We ran GGA-PBEsol on LuAlO3 (lutetium orthoaluminate) in Imma (shear strain of +4.5% between the [100] and [010] directions) and found that its directionally averaged hole effective mass (harmonic mean) is 1.013 mₑ, its energy relative to the unstrained structure is 5.797 meV per atom and its shear stress τ is 4.237 GPa.